With PBEsol, we obtain for Mn3CdTe4 [P-43m, #215] (remark: not the ground state) a bulk modulus of 42 GPa.

Calculations on Ru2PtNi [Cmmm, #65] with HSE06 yield a formation energy of 0.2 eV/atom.